{"formula": "Zn_i near the amorphous SiO₂/amorphous InGaZnO₄ interface, model 2", "case": "3.9 Å into the amorphous SiO2 from interface 2, bonded to 3 O at charge +2, unbonded at charge 0", "xc": "HSE06", "remark": "one site in one model; one charge is only metastable; not converged with the cell's size; its depth differs with its charge; this method missed its lab check; includes rebonding", "configuration-coordinate difference ΔQ between the +2 and 0 charge states [amu^½ Å]": 24.6}
{"formula": "O interstitial close to the SiO₂/Si(001) interface, 1.5% biaxially strained in tension", "case": "5.1 Å into the amorphous SiO2 from interface 2, bonded to 1 O + 1 Si at charge 0, bonded to 2 Si at charge -2, Fermi level at the VBM of Si, against O2 molecules", "xc": "r2SCAN", "remark": "one site in one model; not checked against measurements", "E_form(q = 0) [eV]": 1.34}
{"formula": "ZrSiO₄ in the amorphous state", "case": "reaction Zr-O + NH3 → Zr-NH2 + H-O of one molecule with one Zr-O bond, at one 2.19 Å bond picked as typical, with the attacked Zr bonded to 7 O, and the leaving O to 1 Si and 2 Zr at angles of 102° and 105° to the bond, before the molecule comes", "xc": "r2SCAN+rVV10", "remark": "a learned potential made the glass", "net charge on the attacked Zr by Bader partitioning [e]": 2.66, "partial charge (Bader) on the leaving O [e]": -1.50}
{"formula": "IGZO", "sg": "R3m", "case": "P dopant on an O site (P_O), ordered model, off-center P at the O site with 3 Ga and 1 Zn neighbors, q = +1, defect density 1e20 cm⁻³, without phonon-carrier scattering", "xc": "PBEsol (partly with r2SCAN force constants) + T-matrix and Boltzmann transport", "remark": "the same calculation in r2SCAN missed its lab check on dopants that give free carriers; the defect's scattering is probably a little low; the real, disordered material conducts heat much less well", "average rate of phonon scattering by defects at 0.5 THz [ns⁻¹]": 0.066, "average rate of phonon scattering by defects at 1 THz [ns⁻¹]": 1.2}
{"formula": "tantalum monocarbide", "sg": "Fm-3m", "case": "vacancy-mediated migration of Hf, Ta-site species + V_Ta pair, chemical-potential range cut off by elemental precipitation or spontaneous vacancies, stability against other compounds not imposed", "xc": "PBEsol on r2SCAN geometries", "remark": "the same calculation in r2SCAN missed its lab check; diffusion in real samples may be far faster", "Q with thermal equilibrium vacancies (Ta-rich limit) [eV]": 8.99, "Q with thermal equilibrium vacancies (C-rich limit) [eV]": 8.56}
{"formula": "copper", "sg": "Fm-3m", "case": "atomic bromine adsorbed on the (111) surface, step adsorption of Br on unreconstructed Cu(557), A steps ({100} microfacets), 12.4 Å wide terraces, 1 Br per 7.6 Å of step, binding to 2 Cu in the edge row", "xc": "PBEsol", "Δz above the unrelaxed step-edge atoms [Å]": 1.82, "signed horizontal distance from the ideal, unrelaxed step edge (downhill positive) [Å]": 0.48, "minimum Br-Cu distance [Å]": 2.35}
{"formula": "trinickel aluminide", "sg": "Pm-3m", "case": "migration of the Br interstitial, migrating bromine ejects and replaces a lattice nickel atom, exposed to Br₂ at 1 bar, for a hypothetical dilute solution that forms no compound", "xc": "RPBE + harmonic transition-state theory on rescaled r2SCAN geometries and vibrations", "remark": "not checked against measurements; run without spin, though r2SCAN would give the crystal moments; the small cell strains the interstitial, raising its energy; the small cell strains the saddle, raising its energy", "log₁₀ of the permeability Φ (atoms m⁻¹ s⁻¹) at 100 °C": -66.3, "log₁₀ of the permeability Φ (atoms m⁻¹ s⁻¹) at 400 °C": -29.1, "log₁₀ of the permeability Φ (atoms m⁻¹ s⁻¹) at 800 °C": -11.8}
{"formula": "gas-phase CH₃OH activation by Pt(CH₃)₂(CO) through oxidative addition to yield PtH(CH₃O)(CH₃)₂(CO)", "xc": "r2SCAN-D4//ωB97X-D3(BJ)", "remark": "the same calculation in ωB97M-V missed its lab check on transition metals' reaction enthalpies; a species has a lower, rearranged form; the path may end in a higher isomer of the product", "enthalpy of reaction at 298 K [kJ/mol]": 29.4}
{"formula": "splitting of surface-bound (CH₃)₃CNH₂ into surface-bound (CH₃)₃CNH and one H adatom on Mo(110) with C6H5C2H5 preadsorbed at an areal density of 1.7 nm⁻²", "case": "1.75 nm² cell, PhEt: ethylbenzene", "xc": "rev-vdW-DF2", "remark": "this method missed its lab check on clean surfaces' barriers; the barrier may be too high, as the path starts above the reactants' lowest state; the layer rearranges into a higher form than its reference, and a lower one may exist; the search may have missed a lower arrangement of the layer; any barrier to entering the layer is left out", "Ea,app (from the gas-phase reactant) [eV]": -0.21}
{"formula": "bare Au(111) facet", "case": "reaction N2H4 → NHNH2* + H* (dissociative adsorption), lateral cell area of 1.16 nm²", "xc": "RPBE//r2SCAN+rVV10", "remark": "not checked against measurements", "E_ads before reaction (negative = bound) [eV]": -0.08, "reaction energy relative to the separated reactants [eV]": 1.62, "ΔE_rxn from the separated reactants to the product, at the most favourable site found [eV]": 1.67}
{"formula": "the intermediate in the aqueous cleavage of the Si-H bond of SiF3-H by acid hydrolysis with H3O⁺", "case": "3 further explicit waters, etchant at 1 mol/L, associative path; at this point: adduct", "xc": "B3LYP-D4/C-PCM", "length of the Si–H bond to the leaving group [Å]": 1.474}
{"formula": "rutile SnO2", "sg": "P42/mnm", "case": "Al on Sn's site next to Zn on Sn's site, charge -2, spin 1/2, about Cs symmetry, nucleus: Sn with 6 O at 1.99 to 2.12 Å, 3.67 Å from the atom with the most spin", "xc": "DD-PBE0 on HSE06 geometries", "integrated spin magnetization in the atom's Voronoi volume [electrons]": 0.000}
{"formula": "In-Ga-Zn oxide (amorphous, 3:2:1 metal atomic ratio)", "case": "O atom (bonded to 3 In at 2.00 to 2.07 Å), non-defective cell, melt-quench realization 5", "xc": "LAK on r2SCAN geometries", "remark": "such values missed their lab check; a learned potential made the glass", "¹⁷O QCC (C_Q) [MHz]": 5.64}
{"formula": "hafnium mononitride", "sg": "Fm-3m", "case": "suspended (111)-oriented film, 2.99 nm in thickness,, 23 atomic planes thick, hafnium outermost on each side", "xc": "PBEsol on rescaled r2SCAN geometries", "remark": "this method missed its lab check on elements' work functions", "work function [eV]": 4.58}
{"formula": "Bi_3 on bare Ge(100)-p(2×2) featuring buckled surface dimers, no passivation", "case": "lowest-energy geometry found, no chemical reaction with the support", "xc": "rev-vdW-DF2", "remark": "the same calculation in r2SCAN+rVV10 missed its lab check; may include a change of the surface itself", "island binding energy per atom with respect to well-separated adatoms (> 0 if bound) [eV]": 0.46, "detachment energy of one atom to an isolated adatom [eV]": 0.26, "E_bind per atom, free-atom reference (positive = stable) [eV]": 2.92}
{"formula": "HF-mediated Si–O bond scission in the SiO₂ model cluster SiF₃-OSi(OH)₃ in water", "case": "extra explicit waters: 4, etchant: 1 M, mechanism: associative", "xc": "LC-ωPBE-D3(BJ)/SMD//B3LYP-D4", "remark": "this method missed its lab check", "ΔG‡ at 25 °C (maximum rise in G from the reactants or any prior minimum) [kJ/mol]": 28.0, "base-10 logarithm of the per-bond Eyring rate in s⁻¹ at 25 °C and an etchant concentration of 1 mol L⁻¹": 7.9}
{"formula": "amorphous oxide of In and Zn in the atomic ratio 1:2", "case": "In atom (bonded to 6 O at 2.10 to 2.46 Å), non-defective cell, melt-quench realization 5", "xc": "LAK on r2SCAN geometries", "remark": "such values missed their lab check, which had only other elements; a learned potential made the glass", "nuclear quadrupole interaction constant C_Q(¹¹⁵In) [MHz]": 139}
{"formula": "Ge on Ga's site with added H near the interface of Al2O3 on GaN(0001)", "case": "d = 3.5 Å into GaN, interface 1: Ga-polar GaN(0001)/Al₂O₃", "xc": "HSE06", "remark": "one site in one model; not checked against measurements", "detachment energy of hydrogen as a free atom, with the charge state staying at +1 [eV]": -0.34, "binding energy with respect to free atomic hydrogen for a Fermi level at the GaN conduction-band edge (positive means favourable) [eV]": 1.30}
{"formula": "elementary step cyclo[C(CH₂)CCHCHCH]* → cyclo[C(CH)CCHCHCH]* + H* on ZrSi₂(021) with Si termination (lattice setting c < a < b)", "xc": "r2SCAN+rVV10//rev-vdW-DF2", "remark": "not checked against measurements", "reaction energy with each species adsorbed separately [eV]": -0.30}
{"formula": "O_i near the SiO₂/Si₃N₄ interface", "case": "distance 1.5 Å into a-Si₃N₄ from interface 2, bonding: 3 Si (charge +2), 2 Si (charge -2), EF = VBM of a-Si₃N₄, referenced to O₂ molecules", "xc": "r2SCAN", "remark": "one site in one model; not checked against measurements", "E_form(q = 0) [eV]": -0.15}
{"formula": "amorphous oxide of In and Zn in the atomic ratio 1:3", "case": "O atom (bonded to 2 In and 2 Zn; 3.82 Å from the defect) at an O vacancy holding one H (charge -1; as H on metal; the missing O was bonded to 1 In and 3 Zn; nearest metals Zn at 1.5 Å, Zn at 1.9 Å, In at 2.2 Å, Zn at 2.7 Å and Zn at 2.9 Å)", "xc": "r2SCAN", "remark": "not checked against measurements; a learned potential made the glass; it may ionize in a larger cell; metals trap two of the electrons, and in HSE06 such forms are almost never as stable as charge +1; without the cell's charged background, about 0.2 eV higher per unit of positive charge; with the core hole its sign may differ", "initial-state O 1s core-level shift (CLS) from the mean O binding energy in the defect-free film [eV]": -0.60, "initial-state chemical shift of the O 1s XPS binding energy from the same atom's defect-free value [eV]": 0.02}
{"formula": "alpha-Ga2O3", "sg": "R-3c", "case": "Cr on Ga's site, neutral, 3 unpaired electrons, 1e20 defects/cm³", "xc": "r2SCAN + T-matrix and Boltzmann transport", "remark": "this method missed its lab check; leaves out scattering by the defect's spin or reorientation", "in-plane (⊥ c) lattice thermal conductivity at 300 K [W m⁻¹ K⁻¹]": 15.7, "lattice contribution to the thermal conductivity in the c direction at 300 K [W m⁻¹ K⁻¹]": 16.6}
{"formula": "H₃PO₄-mediated Ta–O bond scission in the Ta₂O₅ model cluster TaO(OH)₂-OTaO(OH)₂ in water", "case": "with 2 extra explicit water molecules and 1 M etchant, route where the new group first attaches to the metal", "xc": "PBE0-D3(BJ)/SMD//B3LYP-D4", "remark": "this method missed its lab check; the change with temperature is unreliable; a lower path may exist; the metal has fewer neighbors than in many solids, so may react far more easily than its film; the metal may hold too few waters; ωB97M-V's barriers on metals are below measured ones; forms with a further bridge, which can be much lower, were left out", "base-10 logarithm of the per-bond Eyring rate in s⁻¹ at 80 °C and an etchant concentration of 1 mol L⁻¹": 3.3, "base-10 logarithm of the per-bond Eyring rate in s⁻¹ at 160 °C and an etchant concentration of 1 mol L⁻¹": 5.1}
{"formula": "In-Ga-Zn oxide (amorphous, 1:4:1 metal atomic ratio)", "case": "O atom (bonded to 2 Ga and 1 Zn; 3.35 Å from the defect) at an O vacancy (charge 0; the missing O was bonded to 1 In, 2 Ga and 1 Zn; nearest metals Ga at 1.5 Å, Zn at 1.7 Å, Ga at 2.3 Å, In at 2.3 Å and Ga at 3.5 Å)", "xc": "HSE06 on r2SCAN geometries", "remark": "such values missed their lab check; a learned potential made the glass", "¹⁷O QCC (C_Q) [MHz]": 4.50}